Calculated properties

BLYP run on Mg-La-Cu compound MgLaCu2 in P6_3/mmc, (10-10) slab, 11.9 Å film finished: work function φ = 2.8 eV
r2SCAN run on cobalt aluminum sulfide (CoAl2S4) in I4_1/amd, Ge(Al), 1 in 8 (remark: not the ground state) finished: energy of substitution = 2.8 eV